RbPbBr3 (Cmcm); r2SCAN+rVV10; formation energy: -1.4 eV per atom
MnNiCu (Imm2); r2SCAN; formation energy: -0.1 eV per atom
TbThAl4 (P6/mmm); r2SCAN; formation energy: -0.5 eV per atom
Pt3Ga2Al4 (I4/mmm); r2SCAN; formation energy: -0.9 eV per atom
YThN2 (R-3m); PBE; formation energy: -1.6 eV per atom
Nb5Si3 (I4/mcm); r2SCAN; formation energy: -0.7 eV per atom; vs experiment: formation enthalpy -486 kJ/mol (298 K)
La3Cr2N6 (I4/mmm), no spin; r2SCAN; formation energy: -1.2 eV per atom
Zn3Te2I2 (I-42d); r2SCAN+rVV10; formation energy: -0.6 eV per atom
Th3Sn (Pm-3n); PBE; formation energy: -0.1 eV per atom
Rh3CuSn2 (P-3m1); r2SCAN; formation energy: -0.4 eV per atom
PtGaSi (R-3m); r2SCAN; formation energy: -0.6 eV per atom
CsLi2Pt6 (P-62m); PBE; formation energy: -0.3 eV per atom
Rb2AgSbCl6 (P21/c); r2SCAN+rVV10; formation energy: -1.5 eV per atom
Pb2LaO3I (Pmma); HSE06+D3; formation energy: -1.9 eV per atom
RbHo3Al10C10 (P63/mmc); r2SCAN; formation energy: -0.4 eV per atom
Zn3SbI3 (R3m); r2SCAN+D4; formation energy: -0.4 eV per atom